Within DFT (PBEsol), Cd substituting for Si in B20 NiSi (site fraction 1/16) is found to have a substitution energy of 0.6 eV. Within DFT (PBEsol), Sn substituting for Bi in Mg2ScBiO6 (R3) (1 in 4) is found to have a substitution energy of -0.6 eV. Ba substituting for Y in YGaAl6N8 (P-42m) (1 in 4) was studied in MS0 (remark: doubtful: it includes the strain energy of another functional's geometry), where its substitution energy equals 5.8 eV. Se substituting for As in Al4AsP2Sb (Amm2) (site fraction 1/6) was studied in GAM (remark: doubtful), where its substitution energy equals 0.5 eV.